Simulation summary

Crystal & Symmetry & Method & Lowest zone-centre optic mode frequency (negative when imaginary) [cm-1] \\
\hline
Cs4Au2PSb & Amm2 & DFT-PBEsol & 27.68 \\
Au$_{3}$Co$_{3}$Mn$_{2}$ & Pmmm & MACE-MPA-0 (machine-learned potential) & 74.35 \\
CdCsCO$_{3}$F & P$\bar{6}$m2 & SevenNet-0+D3(BJ) (machine-learned potential) & -237.8 \\
PbBiPO6 & P312 & DFT-PBEsol & 70.72 \\
In$_{4}$Au$_{3}$CuLa$_{2}$ & P$\bar{4}$m2 & PET-MAD-S 1.6 (machine-learned potential) & -33.46 \\
CuCoP & F$\bar{4}$3m & DFT-PBEsol & 225.6 \\
Co2Pt3Ni3 & Cm & PET-OMat-S (machine-learned potential) & 60.99 \\
AlCd$_{2}$LiTe$_{4}$ & I$\bar{4}$2m & DFT-r2SCAN & 45.40 \\